{"compound": "GeHf₅N₈", "space_group": "F4̄3m", "method": "HSE06@PBE", "theoretical VBM–CBM gap [eV]": 1.87}